Simulation summary

compound, space group, functional, remark, ΔE_mix vs. R3m BaTiO3 and R3m PbTiO3 [meV/atom]
BaPb2Ti3O9, P3m1, DFT-HSE06, doubtful: it includes the strain energy of another functional's geometry, 4.750